First-principles data

With rev-vdW-DF2, we obtain for the elementary step cyclo[C(CHCH)CCHCHCH]* → cyclo[C(CCH)CCHCHCH]* + H* on the Ir(211) surface (remark: this method missed its lab check) an intrinsic activation energy of the surface step, from the adsorbed reactant of 0.65 eV.
With RPBE//rev-vdW-DF2, we obtain for the reaction star-C4* → CCC* + C* on Al-terminated γ-TiAl(110) (star-C4: three bare carbon atoms around a fourth) an intrinsic activation energy of the surface step, from the adsorbed reactant of 1.09 eV.
With r2SCAN+rVV10//rev-vdW-DF2, we obtain for the reaction CH3CHC(C)O* → CH2CHC(C)O* + H* on Mo(321) (remark: the same calculation in rev-vdW-DF2 missed its lab check) an intrinsic activation energy of the surface step, from the adsorbed reactant of 0.39 eV.
Calculations on the reaction Hdmpd* → dmpd* + H* on Ru(10-15) (Hdmpd: 2,4-dimethyl-1,3-pentadiene, dmpd: 2,4-dimethylpentadienyl) with r2SCAN+rVV10//rev-vdW-DF2 (remark: the same calculation in rev-vdW-DF2 missed its lab check) yield an intrinsic activation energy of the surface step, from the adsorbed reactant of 0.14 eV and an E_TS − E(gas-phase reactant) of -3.54 eV.
Calculations on the reaction SiCl2F* → SiCl2* + F* on Si-terminated tetragonal MoSi2(112) with r2SCAN+rVV10//rev-vdW-DF2 (remark: the same calculation in rev-vdW-DF2 missed its lab check; the saddle has no imaginary mode on a rigid slab) yield an intrinsic activation energy of the surface step, from the adsorbed reactant of 0.51 eV.
With r2SCAN+rVV10//rev-vdW-DF2, we obtain for the reaction Ni(tmeda)Cl2* → Ni(CH3N(CH2)CH2CH2N(CH3)CH3)Cl2* + H* on Ni/Si-terminated NiSi(111) (tmeda: tetramethylethylenediamine) (remark: the same calculation in rev-vdW-DF2 missed its lab check; may be bound too weakly, as this method favours another spin; it probably has a faster way to split) an intrinsic activation energy of the surface step, from the adsorbed reactant of 1.73 eV and an E_TS − E(gas-phase reactant) of -0.45 eV.
With r2SCAN+rVV10//rev-vdW-DF2, we obtain for the reaction CH3NCH* → CH2NCH* + H* on Ru/Si-terminated CsCl-type RuSi(110) (remark: the same calculation in rev-vdW-DF2 missed its lab check) an intrinsic activation energy of the surface step, from the adsorbed reactant of 1.16 eV.
With RPBE//rev-vdW-DF2, we obtain for the reaction Cu(iPr-amd)* → Cu(CH3CH(CH2)NC(CH3)NCH(CH3)CH3)* + H* on Al-terminated θ-CuAl2(001) precovered with 3.8 CH3 per nm² (1.83 nm² cell, iPr-amd: N,N'-diisopropylacetamidinate) (remark: the surface itself rearranges; the layer rearranges into a lower form than its reference; the search may have missed a lower arrangement of the layer) an intrinsic activation energy of the surface step, from the adsorbed reactant of 1.77 eV.